DFT results

1. gaseous V(OMe), name: methoxovanadium: binary-encounter-Bethe (BEB) theory on Hartree-Fock orbitals with an ωB97M-V threshold (remark: not checked against measurements; Hartree-Fock's electronic state may differ from DFT's) total electron-impact ionization cross section Q_ion(8 eV) 0.427 Å², total electron-impact ionization cross section Q_ion(10 eV) 0.988 Å², total electron-impact ionization cross section Q_ion(12 eV) 1.53 Å², total electron-impact ionization cross section Q_ion(15 eV) 2.53 Å², total electron-impact ionization cross section Q_ion(20 eV) 4.19 Å², total electron-impact ionization cross section Q_ion(30 eV) 6.41 Å²
2. clean RuAl(110), C atom (bonded to 2 F and C, and to Ru of the surface; one of 2 alike) of intact adsorbed hexafluorobutadiene, adsorbed at an areal density of 1.00/nm²: PBEsol ΔSCF on r²SCAN+rVV10 geometries (remark: its lab check passed, but had no case like this; at best metastable, as a reacted form is lower) Fermi-referenced C 1s XPS binding energy calibrated to a single measured peak 287.72 eV
3. amorphous In-Ga-Zn oxide (In:Ga:Zn = 2:1:2), In atom (neighbours O at 2.06, 2.06, 2.20, 2.23 and 2.28 Å; nearest metal Zn at 2.98 Å; 7.25 Å from the defect) at an O vacancy holding one H (charge 0; as H on metal; the missing O was bonded to 2 In and 2 Zn; nearest metals Zn at 1.9 Å, In at 2.1 Å, In at 2.3 Å, Zn at 2.4 Å and Ga at 2.7 Å): LAK on r²SCAN geometries (remark: a learned potential made the glass; it may ionize in a larger cell; this form is never the stable one in HSE06) local s spin magnetization inside the PAW sphere 0.003 electrons, p contribution to the atom's net spin in its projector augmented-wave (PAW) sphere 0.001 electrons, nd↑ − nd↓ in the atom's PAW sphere 0.000 electrons
4. zinc-blende SiGe [F-43m], Ga on Si's site next to Sb on Si's site, an ordered alloy, charge 0, atom: Ga with 4 Ge at 2.41 to 2.42 Å, part of the defect: PBEsol ΔSCF on r²SCAN geometries (remark: such values missed their lab check, which had only other elements; one k-point can split like atoms by about 0.3 eV) Ga 2p core-level binding energy shift relative to substitutional Ga on the Si site in charge state -1 0.28 eV
5. gaseous WOCl2⁺, doublet, cation of: dichlorooxotungsten: ωB97X-D3(BJ) zero-point vibrational energy (ZPVE) 0.161 eV
6. IrCl₂⁺ formation from gas-phase IrCl₃ (e⁻ + IrCl₃ → IrCl₂⁺ + Cl + 2e⁻): CCSD(T)//ωB97X-D3(BJ) (remark: not checked against measurements) thermochemical reaction threshold ΔE(0 K) 12.37 eV
7. amorphous sp²-bonded BN, one H2 molecule, at one cell's bottleneck, in a ring of 7 B and 7 N atoms, centred 1.66 Å from the nearest atom of the undisturbed glass, closest contact H to N 1.98 Å: PBE0-D3(BJ) on r²SCAN+rVV10 geometries (remark: not checked against measurements; the glass is a bond-switching model; bonds of the glass change; for the intact gas, which may also react with the glass) activation energy of permeability (peak of the lowest-barrier path across the glass, gas-phase reference) 1.29 eV, energy barrier for diffusion along the easiest path through the glass (highest point minus lowest-energy site) 1.47 eV
8. CN* adlayer on β-Mo₂N(001) (Mo/N termination), slab area 1.08 × 10⁻¹⁴ cm² per cell: RPBE//rev-vdW-DF2 (remark: not checked against measurements; the surface itself rearranges) ΔEf per adsorbate at θ = 10.2 nm⁻² (ref. CH₄(g), NH₃(g), H₂(g)) 3.01 eV, ΔEf per adsorbate at θ = 11.1 nm⁻² (ref. CH₄(g), NH₃(g), H₂(g)) 3.16 eV, ΔEf per adsorbate at θ = 13.0 nm⁻² (ref. CH₄(g), NH₃(g), H₂(g)) 3.44 eV